Formula, Space group, System, Method, Result
MoTaS2Te2, No. 187, -, LDA, ΔH_f -0.75 eV/atom
FeCu2GeTe4, No. 121, at a pressure of 4 GPa, PBE, "near-Fermi-level density of states (DOS, window half-width ≈ 0.2 eV) 0.417 states/eV per atom; spin polarization P close to the Fermi level -27.72 %; highest spin magnetic moment among all atomic sites 2.663 μ_B"